## Mg<sub>2</sub>CdZnS<sub>4</sub> (010) surface (No. 8), t<sub>film</sub> = 4.0 Å
LDA results
electron affinity χ: 3.64 eV

## CaCu<sub>2</sub>Sb<sub>2</sub>O<sub>4</sub>Se<sub>2</sub> (No. 12), Bi<sub>Sb</sub>, 1 out of 8
PET-MAD-S 1.6 (machine-learned potential) results
remark: doubtful: it includes the strain energy of another functional's geometry
ΔE<sub>sub</sub>: 0.24 eV

## Nb<sub>4</sub>SiBi<sub>2</sub> (100) surface (No. 140), t<sub>film</sub> = 10.5 Å
PET-OMat-S (machine-learned potential) results
specific surface energy: 1.18 J m⁻²

## Pd<sub>5</sub>Bi<sub>2</sub> (No. 2), Pd<sub>i</sub><sup>×</sup>, 28-atom cell, Bi-rich growth conditions
HSE06 results
remark: doubtful: it includes the strain energy of another functional's geometry
defect formation energy: 1.03 eV

## In3Ga2PSb4 (Imm2)
PET-OMAD-S (machine-learned potential) results
ΔE<sub>f</sub>: -0.09 eV atom⁻¹

## AuAsO<sub>3</sub> (100) surface (No. 12), t<sub>film</sub> = 7.3 Å
LDA results
remark: doubtful: it includes the strain energy of another functional's geometry
specific surface energy: 1.03 J m⁻²

## Zn<sub>3</sub>S<sub>2</sub>Se (No. 4), Al<sub>Zn</sub> (site 2 of 3), 1 out of 12
r2SCAN results
lattice parameter along the a axis: 3.947 Å
b-axis length: 6.321 Å
c lattice constant: 10.21 Å
avg. dopant–NN distance (4 neighbors): 2.349 Å
volume change per atom: 1.158 %

## Ta<sub>5</sub>NbW<sub>6</sub> (No. 71)
PBEsol results
remark: without LO-TO splitting
top zone-centre optical mode: 237 1/cm

## YInV<sub>2</sub>O<sub>8</sub> (100) surface (No. 119), t<sub>film</sub> = 7.0 Å
HSE06 results
electron affinity χ: 4.17 eV

## IrCo<sub>2</sub>Ni (No. 119), V<sub>Ir</sub><sup>×</sup>, 32-atom host supercell, chemical potentials taken from the elemental phases
PET-OMat-S (machine-learned potential) results
defect formation energy: 1.63 eV

## Rh<sub>2</sub>Pd (No. 164), Au<sub>Pd</sub>, 1 out of 9
r2SCAN results
lattice parameter along the a axis: 2.717 Å
c lattice constant: 6.666 Å
avg. dopant–NN distance (12 neighbors): 2.752 Å
volume change per atom: 0.677 %

## La<sub>5</sub>Ag<sub>4</sub> (No. 12)
vdW-DF-cx results
remark: doubtful: it includes the strain energy of another functional's geometry
ΔE<sub>f</sub>: -0.12 eV atom⁻¹

## ordered ZrTe<sub>0.5</sub>Se<sub>1.5</sub> (No. 8)
r2SCAN results
bulk elastic modulus: 42 GPa

## Sc<sub>2</sub>Rh<sub>4</sub>Pt<sub>2</sub>B (No. 139)
SevenNet-0 (machine-learned potential) results
C44: 28.68 GPa
polycrystalline Poisson's ratio ν (Hill average): 0.406
polycrystalline longitudinal sound velocity: 4.580 km/s
speed of sound (shear waves, polycrystal): 1.819 km/s
θ<sub>D</sub> from elastic constants: 249.1 K

## Y2Pt3AgGe4 (P-4m2), neutral Pt-on-Y antisite, 30-atom cell, from the pure elements
r2SCAN results
defect formation energy: 3.99 eV

## Be<sub>12</sub>Pd (No. 139), V<sub>Be</sub><sup>×</sup> (site 2 of 3), 52-atom cell, Be-rich growth conditions
SevenNet-0 (machine-learned potential) results
defect formation energy: 0.28 eV

## In3AlO6 (P-6m2)
TASK results
theoretical maximum gap around the Fermi energy: 2.733 eV
theoretical energy separation between the highest filled and lowest empty states: 2.733 eV

## Ag<sub>2</sub>Cu<sub>5</sub> (11-20) surface (No. 166), t<sub>film</sub> = 5.3 Å
PBEsol results
electronic density of states near the Fermi level (within about 0.2 eV): 0.331 states/eV per atom

## Sc<sub>4</sub>AuSe<sub>3</sub> (No. 13)
r2SCAN+SOC results
remark: doubtful: it includes the strain energy of another functional's geometry
ΔE<sub>f</sub>: -1.59 eV atom⁻¹

## ilmenite-type ZnSnO<sub>3</sub> (No. 148), As<sub>Zn</sub>, 1 out of 8
r2SCAN+rVV10 results
ΔE<sub>sub</sub>: 3.97 eV

## MgCd<sub>3</sub>Zn<sub>2</sub>O<sub>6</sub> (No. 6), V<sub>O</sub><sup>×</sup> (site 3 of 6), 24-atom host supercell, chemical potentials taken from the elemental phases
SevenNet-0 (machine-learned potential) results
defect formation energy: 3.08 eV

## ordered Zr<sub>0.5</sub>Ti<sub>0.5</sub>Pd<sub>3</sub> (No. 194)
r2SCAN results
theoretical electronic band gap: 0.00 eV

## LaCrS<sub>3</sub> (010) surface (No. 62), t<sub>film</sub> = 3.8 Å
HSEsol results
total magnetic moment per atom: 0.60 Bohr magnetons per atom

## CaPd4Ga2Al (R-3m), (10-10) surface, 6.2 Å film
r2SCAN+D3(BJ) results
remark: doubtful: it includes the strain energy of another functional's geometry
specific surface energy: 1.61 J m⁻²

## Hg<sub>2</sub>GeSiAs<sub>4</sub> (No. 82), Au<sub>Hg</sub> (site 1 of 2), 1 out of 8
PET-OMAD-S+D3(BJ) (machine-learned potential) results
ΔE<sub>sub</sub>: 0.21 eV

## Co<sub>4</sub>InSe<sub>8</sub> (No. 119), Te<sub>Se</sub> (3-fold site), 1 out of 16
rev-vdW-DF2 results
remark: doubtful: it includes the strain energy of another functional's geometry
ΔE<sub>sub</sub>: 0.14 eV

## InGa<sub>2</sub>Al<sub>2</sub>Sb<sub>5</sub> (No. 8)
HSE06 results
theoretical electronic band gap: 1.14 eV

## Hg2Zn3S4Se (I-4m2)
HSE06 results
theoretical electronic band gap: 1.63 eV

## Ti<sub>2</sub>WCu<sub>4</sub>Al (100) surface (No. 11), t<sub>film</sub> = 11.6 Å
rev-vdW-DF2 results
remark: doubtful: it includes the strain energy of another functional's geometry
specific surface energy: 2.33 J m⁻²

## MgHf<sub>2</sub>Ni<sub>4</sub>Al (10-10) surface (No. 164), t<sub>film</sub> = 3.6 Å
LDA results
remark: doubtful: it includes the strain energy of another functional's geometry
specific surface energy: 3.01 J m⁻²

## Pd<sub>5</sub>CdP (No. 123), V<sub>Cd</sub><sup>×</sup>, 28-atom host supercell, chemical potentials taken from the elemental phases
PBEsol results
defect formation energy: 2.96 eV

## Hf<sub>3</sub>TiS<sub>5</sub>Se<sub>3</sub> (No. 8), 2D sheet, 2 ML
LDA results
theoretical direct gap E<sub>g</sub>,dir: 0.342 eV